Simulation summary

| compound | system | method | remark | quadrupole coupling C_Q of ¹⁷O [MHz] | field-gradient asymmetry η |
|---|---|---|---|---|---|
| amorphous InGaZnO4 (cooled at 270 K/ps) | O atom (bonded to 3 Ga at 1.85 to 1.99 Å), defect-free, quenched sample 6 | r2SCAN | such values missed their lab check; a learned potential made the glass | 3.86 | 0.55 |